Crystal & Space group & System & Functional & Remark & Result \\
\hline
clean (0001) face of Al$_2$O$_3$ in the alpha phase & - & surface Al atom (bonded to 3 O, and to N of the adsorbate; 0.4 Å above the adsorbate-free surface's top heavy atom; Al-O 1.73 to 1.75 Å, Al-adsorbate N 1.94 Å) beside intact adsorbed Ta(NMe2)5, coverage 0.73 × 10¹⁴ cm⁻² & HSE06 ΔSCF on r2SCAN+rVV10 geometries & its lab check passed, but had no case like this; partly dissociated, with a bond stretched by over 18%; at best metastable, as a reacted form is lower & core-level Al 2p3/2 binding-energy shift (relative to the substrate's own line) -1.01 eV \\
amorphous 1:2:1 indium-gallium-zinc oxide & - & O atom (neighbours Ga at 1.87 Å (which has 4 O), Ga at 1.92 Å (3 O), Zn at 2.02 Å (4 O), In at 2.31 Å (6 O); 3.04 Å from the defect) at interstitial H (charge -1; as H on metal; nearest metals Ga at 1.5 Å, Zn at 2.3 Å, Ga at 3.1 Å, Ga at 3.2 Å and Ga at 3.2 Å) & r2SCAN ΔSCF & not checked against measurements; a learned potential made the glass; usually not the lowest form at this charge; without the cell's charged background, about 0.2 eV higher per unit of positive charge & core-level O 1s binding-energy shift (relative to its element's mean in the defect-free film) 0.75 eV \\
tetragonal (P42/nmc) ZrO2 with Al on 12.5% of the cation sites and compensating vacancies on 3.12% of the O sites & - & clamped to the polar phase's (111) plane at -2% biaxial strain, in its own lowest orientation, one quasi-random Zr28Al4O62 cell & r2SCAN+rVV10 & this method missed its lab check; the tetragonal cell is distorted, and is tetragonal only on average & energy relative to the antipolar Pbca film -87.9 meV per formula unit \\
wurtzite-structure AlN containing 8.33 at.% calcium and 8.33 at.% titanium relative to total cations & - & film orientation (0001), biaxial strain 0%, one Al$_{40}$Ca$_4$Ti$_4$N$_{48}$ SQS, switching path: uniform, via layered hexagonal & DFT (PBEsol) & not checked against measurements & switching barrier 322.0 meV per formula unit; energy of the reversed state relative to the start, with the dopants left in place 13.8 meV per formula unit; spontaneous polarization (half the charge switched along c) 125.6 μC/cm² \\
Si & - & substitutional nickel (Ni$_{\mathrm{Si}}$), q = -1, 1 unpaired spin, defect density 1e20 cm⁻³, without phonon-carrier scattering & r2SCAN + T-matrix and Boltzmann transport & this method missed its lab check on dopants that give free carriers; leaves out scattering by the defect's spin or reorientation; rough, as its electronic state depends on the k-points; sensitive to a small gap between the defect's levels & mean phonon-defect scattering rate (1 THz) 3.0 ns⁻¹; mean phonon-defect scattering rate (1.5 THz) 33 ns⁻¹; mean phonon-defect scattering rate (2 THz) 450 ns⁻¹; mean phonon-defect scattering rate (3 THz) 210 ns⁻¹; mean phonon-defect scattering rate (4 THz) 160 ns⁻¹; mean phonon-defect scattering rate (6 THz) 120 ns⁻¹ \\
zinc-blende GeSi & F-43m & Co on Si's site, ordered model, neutral, 1 unpaired electron, 1e20 defects/cm³ & r2SCAN + T-matrix and Boltzmann transport & this method missed its lab check; leaves out scattering by the defect's spin or reorientation; rough, as its electronic state depends on the k-points; the real, disordered material conducts heat much less well & mean phonon-defect scattering rate from the force-constant change alone (0.5 THz) 0.19 ns⁻¹; mean phonon-defect scattering rate from the force-constant change alone (1 THz) 4.7 ns⁻¹; mean phonon-defect scattering rate from the force-constant change alone (1.5 THz) 78 ns⁻¹; mean phonon-defect scattering rate from the force-constant change alone (2 THz) 220 ns⁻¹; mean phonon-defect scattering rate from the force-constant change alone (3 THz) 81 ns⁻¹; mean phonon-defect scattering rate from the force-constant change alone (4 THz) 76 ns⁻¹ \\
Y substituting for Hf at the (100) twin boundary in monoclinic HfO2 & - & substituting for Hf 3.9 Å from the boundary plane, charge -1, one solute atom per 1.10 nm² & r2SCAN meta-GGA & not checked against measurements; no finite-size charge correction & segregation energy from a substitutional site in bulk HfO2 (negative if bound) 0.00 eV \\
reaction Mo((CH3)3CN)2Cl2* → Mo(CH3C(CH2)(CH3)N)((CH3)3CN)Cl2* + H* on Mo(110) precovered with 2.3 (CH3)3CN per nm² & - & surface cell area 1.75 nm² & rev-vdW-DF2 & this method missed its lab check on clean surfaces' barriers; it may split as it lands & activation barrier from the adsorbed reactant 0.68 eV \\